Computed values

1. RbCoTiSe3 [P21/m]: r2SCAN meta-GGA m_e* along b 0.52 mₑ, effective electron mass at 13° to the [101] direction 2.3 mₑ, effective electron mass at 7° to the [10−1] direction 10 mₑ